First-principles data

| formula | space group | method | remark | bulk modulus B [GPa] | experimental value |
|---|---|---|---|---|---|
| Pb4SnTe5 | C2/m, #12 | GGA-PBEsol | - | 45 | - |
| Be2Hg4Te5Se | Cm | MACE-MPA-0+D3(BJ) (machine-learned potential) | - | 48 | - |
| Ba2AgO4 | I4/mmm | SevenNet-l3i5 (machine-learned potential) | - | 76 | - |
| LaCu2Zn2 | I4/mmm, #139 | HSE06 hybrid DFT | - | 72 | - |
| HfZr2Pt3In3 | Amm2, #38 | PET-OMAD-S (machine-learned potential) | - | 148 | - |
| RuPd2NiGe2 | P-4m2, #115 | GGA-PBEsol | - | 187 | - |
| TiMo3Si2 | Fmm2, #42 | PET-MAD-S 1.6 (machine-learned potential) | - | 188 | - |
| Sc2Zr2FeRuCo2 | I4mm | PET-OMat-S (machine-learned potential) | - | 133 | - |
| KLiCdS2 | P3m1, #156 | GGA-PBEsol | - | 36 | - |
| RaHfO3 | Pm-3m | DFT-LDA | - | 184 | - |
| In2GaBSb2P2 | Pmm2 | PET-OMAD-S (machine-learned potential) | - | 64 | - |
| BaPdAlGa | R3m | HSE06 hybrid DFT | - | 54 | - |
| SnPbGe2 | P3m1, #156 | GGA-PBEsol | - | 47 | - |
| Li4BaSb2 | R-3m, #166 | GGA-PBEsol | - | 31 | - |
| zinc-blende GaSb | F-43m, #216 | r2SCAN meta-GGA | - | 53 | bulk modulus = 56 GPa (zincblende) |
| ordered Mg0.8Cd0.2S | I-4m2, #119 | GGA-PBEsol | - | 59 | - |
| ZrSn3O8 | Immm, #71 | GGA-PBEsol | - | 194 | - |
| ordered PtSe0.75S0.25 | I-42m, #121 | GGA-PBEsol | - | 126 | - |
| ordered SnSe0.2Te0.8 | R-3m, #166 | SevenNet-0 (machine-learned potential) | - | 42 | - |
| CuGa2Te4 | P-42m | PET-OMat-S (machine-learned potential) | - | 31 | - |
| Ta3Cd | Cmmm, #65 | PET-OMAD-S (machine-learned potential) | - | 150 | - |
| Pb4Ta2O9 | P63/m, #176 | MACE-MPA-0 (machine-learned potential) | - | 88 | - |
| HfTaNbIr | F-43m, #216 | GGA-PBEsol | - | 219 | - |
| Mg2Cu3S4Te | R3m, #160 | MACE-MPA-0 (machine-learned potential) | - | 50 | - |
| CrFeF6 | R-3, #148 | GGA-PBEsol | not the ground state | 23 | - |
| Sc3In2AlN6 | P-3m1, #164 | PET-OMAD-S (machine-learned potential) | - | 196 | - |
| La2ZnGe | Fm-3m | HSE06 hybrid DFT | - | 58 | - |
| KHg2InSe4 | I222 | GGA-PBEsol | - | 19 | - |
| Zr3Ti3CuSe2 | P-62m, #189 | SevenNet-0 (machine-learned potential) | - | 108 | - |
| Hf2C | R-3m | r2SCAN meta-GGA | - | 141 | - |
| HfZn3 | Pm-3m, #221 | GGA-PBEsol | - | 114 | - |
| HfPdGe | P63mc, #186 | GGA-PBEsol | - | 152 | - |